CaCrO4 (Cmcm)
functional: r2SCAN meta-GGA
Pugh's ratio B/G: 2.29
longitudinal sound velocity v_L: 5.60 km/s
shear sound velocity: 2.94 km/s
average sound velocity: 3.29 km/s
Debye temperature T_D: 410 K
glass limit of κ_lat: 1.1 W/m·K

In-Bi compound InBi3 (C222)
functional: r2SCAN+rVV10
real part of the dielectric constant at a wavelength of 633 nm: -28
imaginary dielectric function ε_2(633 nm): 16